Calculated properties

## rhombohedral zinc silicon nitride (R3m, No. 160), at p = 5 GPa
PBEsol+D3 results
calculated min. direct gap: 0.943 eV